Calculated properties

r²SCAN gives tetragonal Ca6GaSiN2 [P4/mmm] a density of 2.72 g/cm³, a cohesive energy of 3.71 eV/atom and a states at Fermi level of 0.17 per eV per atom.

r²SCAN predicts that B2 TaW has a density of 18.00 g/cm³, an energy above competing phases of 7 meV/atom and a states at Fermi level of 0.77 per eV per atom.

r²SCAN predicts that hexagonal Sc2In [P6_3/mmc] has a density of 4.92 g/cm³, an energy above competing phases of -37 meV/atom, a cohesive energy of 3.96 eV/atom and a states at Fermi level of 0.88 per eV per atom.

r²SCAN gives orthorhombic CsCu2Se3 [Cmcm] a density of 5.13 g/cm³, an energy above competing phases of 133 meV/atom, a cohesive energy of 3.12 eV/atom and a states at Fermi level of 0.90 per eV per atom.